PET-OMAD-S (machine-learned potential) predicts that a neutral Al monovacancy (site 1 of 2) in ordered Sc0.5Al0.5N in P2/m, monoclinic (48-site supercell, all Δμ = 0 relative to the elemental phases) has a defect formation energy of 7.24 eV.
SevenNet-l3i5 (machine-learned potential) predicts that the neutral Sb self-interstitial in Hf2Zr3Sb3 in P63/mcm, hexagonal (32-site supercell, all Δμ = 0 relative to the elemental phases) has a defect formation energy of -0.83 eV.
DFT (r2SCAN) gives the neutral O interstitial in ZnIn2 in Fm-3m, cubic (24-atom cell, Zn-rich growth conditions) a defect formation energy of -1.55 eV.
DFT (r2SCAN) predicts that the neutral O interstitial in FePd2Au in P4/mmm, tetragonal (32-site supercell, all Δμ = 0 relative to the elemental phases) (remark: doubtful: it includes the strain energy of another functional's geometry) has a defect formation energy of 2.76 eV.